DFT results

formula, symmetry, system, functional, remark, surface energy [J/m²]
(110) monoclinic Cu2SiTe3 surface, "Cc, #9", -, r²SCAN, -, 0.4
(201) monoclinic PbMg4Ti5O16 surface, "Cm, #8", -, r²SCAN, may be polar, 1.1
(211) cubic Sc2OsRh surface, "Fm-3m, #225", -, r²SCAN, -, 2.3
(201) orthorhombic CuCdGaS3 surface, "C2221, #20", -, r²SCAN, -, 0.6
CsAsTeO6, P312, (10-12) surface, r²SCAN, -, 0.5
MoMn3B4, Pm, (100) surface, r²SCAN, -, 2.9
(130) orthorhombic Cu2GaTe3 surface, "Imm2, #44", -, r²SCAN, -, 0.5
(10-10) trigonal K2Cd3SiP4 surface, "P-3m1, #164", -, r²SCAN, -, 0.5
(332) tetragonal Ta4NiAl surface, "P4/nbm, #125", spin-restricted, r²SCAN, -, 2.7
(112) orthorhombic BaGd2ZnO5 surface, "Pnma, #62", -, r²SCAN, -, 1.1
(103) stannite-type Ag2ZnSnS4 surface, -, -, r2SCAN+rVV10, -, 0.6
(116) tetragonal Mn3Co4Ga surface, "I4/mmm, #139", -, r²SCAN, -, 2.2
Cu7Ge, P-6m2, (30-31) surface, r²SCAN, -, 1.4
(110) cubic CeIrSi surface, "P213, #198", -, r²SCAN, -, 1.4
(11-1) monoclinic Ag2Ga2TeSe3 surface, "C2, #5", -, r²SCAN, -, 0.3
(211) cubic Ti3Cu2O surface, "P4132, #213", -, GGA-PBEsol, -, 2.2